DFT results

Compound & System & Theory & Remark & E_m [eV] \\
\hline
cubic scandium oxide & nitrogen interstitial migration, path: the lowest for long-range travel, charge +3 & DFT-HSE06 & not checked against measurements & 0.60 \\